HSE06+D3 run on C3IN in P21/m, at 1.5 GPa (remark: without LO-TO splitting) finished: highest zone-center phonon frequency = 2380 cm⁻¹
PBEsol run on Ni3SnN in Pm-3m (remark: without LO-TO splitting) finished: highest zone-center phonon frequency = 507 cm⁻¹
PBEsol run on SrAg2Te2 in I4/mmm (remark: without LO-TO splitting) finished: highest zone-center phonon frequency = 133 cm⁻¹
r2SCAN run on BaSrBiF in P4/nmm (remark: without LO-TO splitting) finished: highest zone-center phonon frequency = 203 cm⁻¹
rVV10 run on AlSiSe in R-3m (remark: without LO-TO splitting) finished: highest zone-center phonon frequency = 481 cm⁻¹
LDA run on Ca2NiPd in Fm-3m (remark: without LO-TO splitting) finished: highest zone-center phonon frequency = 227 cm⁻¹
r2SCAN run on CuAlTe2 in P-4m2 (remark: without LO-TO splitting) finished: highest zone-center phonon frequency = 347 cm⁻¹
SevenNet-0 (machine-learned potential) run on CuGaSi2O6 in R32 (remark: without LO-TO splitting) finished: highest zone-center phonon frequency = 813 cm⁻¹
PET-OMat-S (machine-learned potential) run on Cd4Co in I4/m, +0.75% (001) biaxial strain (remark: without LO-TO splitting) finished: highest zone-center phonon frequency = 189 cm⁻¹
SevenNet-0 (machine-learned potential) run on TiPt2Cu in I4/mmm (remark: without LO-TO splitting) finished: highest zone-center phonon frequency = 173 cm⁻¹
LDA run on Li3PSe4 in P-43m (remark: without LO-TO splitting) finished: highest zone-center phonon frequency = 468 cm⁻¹
r2SCAN run on Mg2Al3InO8 in Cm (remark: without LO-TO splitting) finished: highest zone-center phonon frequency = 788 cm⁻¹
HSE06 run on Fe2CoSn3 in Cmmm (remark: without LO-TO splitting) finished: highest zone-center phonon frequency = 264 cm⁻¹
PET-OMat-S (machine-learned potential) run on LaFe2SbAs in Cmcm (remark: without LO-TO splitting) finished: highest zone-center phonon frequency = 292 cm⁻¹
PBEsol run on IrPd3Al4 in P4/mmm (remark: without LO-TO splitting) finished: highest zone-center phonon frequency = 384 cm⁻¹
PBEsol run on MgY2Al7 in P-4m2 (remark: without LO-TO splitting) finished: highest zone-center phonon frequency = 419 cm⁻¹
r2SCAN run on CoPt2Pd in P4/mmm (remark: without LO-TO splitting) finished: highest zone-center phonon frequency = 254 cm⁻¹
r2SCAN run on Sc4PdNi2Cu in R-3m, +0.5% (10-10) biaxial strain (remark: without LO-TO splitting) finished: highest zone-center phonon frequency = 259 cm⁻¹
PBEsol run on Co2Si in P-62m (remark: without LO-TO splitting) finished: highest zone-center phonon frequency = 517 cm⁻¹
PBEsol run on TiAuGa2 in P4/mmm, at the lattice parameters of TiAuAl2 (remark: without LO-TO splitting) finished: highest zone-center phonon frequency = 253 cm⁻¹
PBEsol run on Li2GeMoN4 in I-4 (remark: without LO-TO splitting) finished: highest zone-center phonon frequency = 912 cm⁻¹
r2SCAN run on In2Ti2O7 in C2/m, -2% (001) biaxial strain (remark: without LO-TO splitting) finished: highest zone-center phonon frequency = 906 cm⁻¹
HSE06 run on La2CoRh2Ni in C2/m (remark: without LO-TO splitting) finished: highest zone-center phonon frequency = 248 cm⁻¹
MACE-MPA-0 (machine-learned potential) run on In2Sc3N5 in R3m (remark: without LO-TO splitting) finished: highest zone-center phonon frequency = 594 cm⁻¹